Calculated properties

crystal & space group & case & theory & remark & result \\
\hline
In$_5$P$_2$As$_2$Sb & I$\bar{4}$m2 & - & DFT-PBEsol & - & shear modulus (Hill average) 26.26 GPa; Young's modulus (Hill average) 68.17 GPa; elastic constant C11 96.91 GPa; elastic constant C12 28.17 GPa; elastic constant C13 44.52 GPa; elastic constant C33 77.89 GPa \\
GaAlBAs$_3$ & P3m1 & - & SCAN & - & hole mass (harmonic mean over directions) 0.171 m_e \\
TaFe$_2$Rh & I4/mmm & on the lattice of CrFe2Rh & MACE-MPA-0 (machine-learned potential) & without LO-TO splitting & highest zone-center phonon frequency 251 cm⁻¹ \\
Cs$_2$NaLuI$_6$ & Fm$\bar{3}$m & - & DFT-HSE06 & - & computed smallest direct gap 4.511 eV \\